- WV₅Si₂ (space group Pmn2₁): DFT (r2SCAN) r2SCAN superconducting gap anisotropy on the Fermi surface 39 %, ξ_0 (clean limit, r2SCAN) 3 nm, r2SCAN London penetration depth λ_L in the clean limit 121 nm, r2SCAN product λ⟨ω²⟩ of EPC constant and mean square phonon frequency 1023 meV², Allen-Dynes logarithmic average frequency ω_ln calculated with the r2SCAN functional 25.5 meV
- SnCu₂Mg (space group Fm3̄m): r²SCAN, for the best-conducting or the mean polarisation (remark: above a zero of ε1 at 1.12 eV that is too damped to count) lowest plasmon energy for the most conductive or the average polarisation 13.33 eV